Calculated properties

Formula; Symmetry; System; Method; Remark; Result
gas-phase reaction SiH2(NHtBu)2 → Si(NHtBu)2 + H2; -; -; ωB97M-V//PBE0-D3(BJ); -; "298 K reaction enthalpy 125.8 kJ/mol; ΔG (298 K, 1 bar) 91 kJ/mol; ΔG (500 K, 1 bar) 67 kJ/mol; ΔG (700 K, 1 bar) 44 kJ/mol"
gas-phase dissociative ionization e⁻ + ZnMe(OiPr) → Zn(OiPr) + CH3⁺ + 2 e⁻; -; -; B2GP-PLYP-D3(BJ)//ωB97X-D3(BJ); not checked against measurements; minimum energy thermochemically required for the reaction at 0 K 12.91 eV
[In(H2O)6]^3+ + C2H3N <=> [In(C2H3N)(H2O)5]^3+ + H2O (aqueous); -; ligand, in any protonation state: acetonitrile; ωB97M-V/C-PCM//B3LYP-D4 with no outer waters; the same calculation in ωB97M-V/SMD missed its lab check; log K for binding at 25 °C -0.2
SiClN(C(CH3)(NCH3))(CH3) adsorbed on Si-terminated IrSi(011) (axes b < a < c); -; -; rev-vdW-DF2; -; "Bader charge on the adsorbate (net) 0.51 e; ΔWF on adsorption, 1.57 nm² per adsorbate -1.05 eV; highest harmonic vibrational frequency of the adsorbate 3085 cm^-1"
the gas-phase dissociation Si(CH2Ph)(OMe)3⁺ → Si(OMe)3 + CH2Ph⁺; -; -; ωB97M-V//ωB97X-D3(BJ); not checked against measurements; dissociation energy (T = 0 K) 2.93 eV
amorphous WO3 with 4.1 OH per nm² (a model of tungsten's native oxide), carrying the product of O-H* + Ru(EtCp)2 → O-Ru(EtCp)* + EtCpH; -; reaction Ru(EtCp)* + H2 → RuH* + EtCpH, lateral cell area: 1.46 nm²; HSE06-D3(BJ)//r2SCAN+rVV10; "not checked against measurements; one patch of a glass that a learned potential made; the reference surface relaxed to a lower form"; reaction energy from the separated reactants to the separated products 3.11 eV
amorphous InGaZnO_x (In/Ga/Zn molar ratio 1/3/2); -; "In atom (neighbours O at 2.04, 2.05, 2.09 and 2.09 Å; nearest metal Ga at 2.83 Å; 4.62 Å from the defect) at an O vacancy holding one H (charge 0; as H on metal; the missing O was bonded to 2 Ga and 1 Zn; nearest metals Ga at 1.7 Å, Zn at 2.0 Å, Ga at 2.8 Å, Ga at 3.3 Å and Ga at 3.3 Å)"; r²SCAN; "not checked against measurements; a learned potential made the glass; it may ionize in a larger cell; this method's Ga and In couplings were 30 to 70% too small in two measured radicals; the isotropic part lacks core polarization; this form is never the stable one in HSE06"; "A_iso(¹¹⁵In) 248 MHz; smallest-magnitude principal value of the ¹¹⁵In hyperfine tensor 235 MHz; ¹¹⁵In hyperfine coupling tensor principal component (intermediate in magnitude) 239 MHz; largest-magnitude principal value of the ¹¹⁵In hyperfine tensor 271 MHz"
GaN; -; W_Ga, net magnetization 0 μB (q = +3), 1 μB (q = +2); r²SCAN; such barriers missed their lab check, and real ones can be far lower; "Marcus barrier for electron capture in charge state +3 0.24 eV; classical activation energy for hole capture at charge +2, from the CC diagram 0.08 eV; Marcus activation energy for hole capture by the defect in charge state +2 0.08 eV"
amorphous form of InGaZnO4; -; "O atom (bonded to 2 In and 1 Zn; 3.22 Å from the defect) at an O vacancy holding one H (charge +1; as H on metal; the missing O was bonded to 2 In, 1 Ga and 1 Zn; nearest metals Ga at 1.7 Å, In at 2.4 Å, Zn at 2.6 Å, In at 2.8 Å and Zn at 3.2 Å)"; HSE06 on r2SCAN geometries; "such values missed their lab check; a learned potential made the glass"; ¹⁷O quadrupole coupling constant (C_Q) 6.05 MHz
Si3N4; P63/m, #176; β-Si3N4 structure, (01-10)[0001] shear, other stress components relaxed; GGA-PBEsol; not checked against measurements; γ_eng at τ_peak 22.8 %
Cu; Fm-3m, #225; substitutional Al-P pair (both on Cu sites), supercell of 108 sites, pair distance 2.71 Å, ideal sites 2.53 Å apart, 4 shared host neighbours; RPBE on rescaled r2SCAN geometries; the same calculation in r2SCAN missed its lab check on indium's pairs in Cu and Ag; binding energy (positive for attraction) -0.065 eV
Si(110) surface with each topmost Si atom capped by one hydrogen atom; -; SiHCl3 adsorbed, lateral cell area: 1.25 nm²; transition-state theory on ωB97M-V//r2SCAN+rVV10; not checked against measurements; log10 of the rate coefficient for molecular desorption in s⁻¹ at 150 °C 12.9